DFT results

* Fe8Ir (I4/mmm): r2SCAN dip position in the reflection spectrum 400 nm, R_min at the reflectivity dip 49 %
* tetragonal AsFeNPa (P4/nmm): r2SCAN dip position in the reflection spectrum 450 nm, R_min at the reflectivity dip 34 %
* Sc2Rh3Al (P4/mmm): r2SCAN dip position in the reflection spectrum 430 nm, R_min at the reflectivity dip 32 %
* orthorhombic Au5Mg6Pd (Immm): r2SCAN dip position in the reflection spectrum 740 nm, R_min at the reflectivity dip 81 %
* tetragonal AgInZr2 (I4/mmm): r2SCAN dip position in the reflection spectrum 510 nm, R_min at the reflectivity dip 45 %
* SrMgPd2Ge2 (P-3m1): r2SCAN dip position in the reflection spectrum 430 nm, R_min at the reflectivity dip 25 %
* MgNi2Zn2 (P4/mbm): r2SCAN dip position in the reflection spectrum 450 nm, R_min at the reflectivity dip 40 %
* Sc4SnC2Te (P-6m2): r2SCAN dip position in the reflection spectrum 730 nm, R_min at the reflectivity dip 47 %
* cubic Co8N (Fm-3m): r2SCAN dip position in the reflection spectrum 460 nm, R_min at the reflectivity dip 51 %
* orthorhombic AgAu3Mg2Y3 (Amm2): r2SCAN dip position in the reflection spectrum 720 nm, R_min at the reflectivity dip 57 %
* VMn5Ga2 (I4/mmm): r2SCAN dip position in the reflection spectrum 410 nm, R_min at the reflectivity dip 44 %
* Sc4Co3Au (P4/mmm): r2SCAN dip position in the reflection spectrum 570 nm, R_min at the reflectivity dip 41 %
* hexagonal In5NiSc3 (P-62m): r2SCAN dip position in the reflection spectrum 550 nm, R_min at the reflectivity dip 47 %
* Li2MgRhO4 (P2/m): r2SCAN dip position in the reflection spectrum 570 nm, R_min at the reflectivity dip 12 %
* hexagonal PtRh2Sn3Y3 (P-62m): r2SCAN dip position in the reflection spectrum 630 nm, R_min at the reflectivity dip 48 %
* hexagonal Ho5NiPb3 (P63/mcm): r2SCAN dip position in the reflection spectrum 550 nm, R_min at the reflectivity dip 44 %
* orthorhombic CuNi5Sc6 (Cmmm): r2SCAN dip position in the reflection spectrum 540 nm, R_min at the reflectivity dip 33 %
* La3NTeSe (P21/m): r2SCAN+rVV10 dip position in the reflection spectrum 620 nm, R_min at the reflectivity dip 15 %
* pyrite-type rhodium dioxide: r2SCAN dip position in the reflection spectrum 570 nm, R_min at the reflectivity dip 26 %
* TiNiH3 (Cmcm): r2SCAN dip position in the reflection spectrum 410 nm, R_min at the reflectivity dip 34 %
* tetragonal BiTeU (P4/nmm): r2SCAN+rVV10 dip position in the reflection spectrum 600 nm, R_min at the reflectivity dip 30 %
* monoclinic IrSr2 (C2/m): r2SCAN dip position in the reflection spectrum 560 nm, R_min at the reflectivity dip 39 %
* Sc3Ru4In (R-3m): r2SCAN dip position in the reflection spectrum 630 nm, R_min at the reflectivity dip 35 %
* tetragonal Al5CuNi2Ti2 (P4/mbm): r2SCAN dip position in the reflection spectrum 430 nm, R_min at the reflectivity dip 44 %
* tetragonal CoGa2 (I4/mmm): r2SCAN dip position in the reflection spectrum 440 nm, R_min at the reflectivity dip 41 %
* cubic BiGa3 (Pm-3m): r2SCAN dip position in the reflection spectrum 520 nm, R_min at the reflectivity dip 77 %
* Sc3Hf2TaN6 (C2/m): r2SCAN dip position in the reflection spectrum 400 nm, R_min at the reflectivity dip 9 %
* tetragonal AuCa2Ge3Zn4 (P-4m2): r2SCAN dip position in the reflection spectrum 670 nm, R_min at the reflectivity dip 43 %
* hexagonal GeIn3PtRhY3 (P-6): r2SCAN dip position in the reflection spectrum 420 nm, R_min at the reflectivity dip 44 %
* tetragonal AgBa2Ga4Si3 (P-4m2): r2SCAN dip position in the reflection spectrum 550 nm, R_min at the reflectivity dip 55 %
* TiIrZn (Cmcm): r2SCAN dip position in the reflection spectrum 570 nm, R_min at the reflectivity dip 46 %
* monoclinic LaScTe4Y2 (P2/m): r2SCAN+rVV10 dip position in the reflection spectrum 490 nm, R_min at the reflectivity dip 10 %